| Crystal | Symmetry | Functional | Result |
|---|---|---|---|
| Ce2Rh2Ga | P-1 | r2SCAN | nearest-neighbour Rh–Ga distance 2.54 Å; nearest-neighbour Ce–Rh distance 2.62 Å |
| Ag2TiV2S6 | C2/m | r2SCAN | nearest-neighbour V–S distance 2.33 Å; nearest-neighbour Ag–S distance 2.36 Å; nearest-neighbour Ti–S distance 2.42 Å |